| formula | symmetry | functional | average Bader charge of Cs [e] | average Bader charge of Mn [e] | average Bader charge of V [e] | average Bader charge of O [e] | average Bader charge of Cl [e] |
|---|---|---|---|---|---|---|---|
| Cl2Cs2MnO6V2 | Cmm2 | r2SCAN+U | 0.90 | 1.53 | 2.27 | -1.04 | -0.80 |